Simulation summary

HSE06 gives a Si dangling bond (backed by two C and one N) with an added O near the nitrided SiO<sub>2</sub>/4H-SiC(11-20) interface (0.7 Å into the 4H-SiC from interface 2) (remark: one site in one model; shallow levels aren't counted; a lower structure may be missing) a stable charge state at the VBM of 4H-SiC of 0.00 e and an equilibrium defect charge with E<sub>F</sub> aligned to the bottom of the conduction band of 4H-SiC of -1 e.